Task: estimate the PET-MAD-S 1.6 (machine-learned potential) result for Ag2HPS4 in P1.
Answer: V/N 20.2 A^3/atom